DFT results

A complex of Ca incorporated on the Al sublattice and Zr incorporated on the Al sublattice in alpha-Al2O3 (charge -1, spin 1/2, about C3 symmetry, nucleus: O with 4 Al at 1.83 to 1.99 Å, 4.36 Å from the atom with the most spin, mean of 3 alike) was studied in PBEsol on HSE06 geometries, where its isotropic ¹⁷O HFCC equals -0.81 MHz, its anisotropic part b of the ¹⁷O hyperfine interaction (A∥ = a_iso + 2b) equals -0.23 MHz, its e²qQ/h for ¹⁷O equals 2.00 MHz and its Voronoi spin population of the atom equals 0.001 electrons.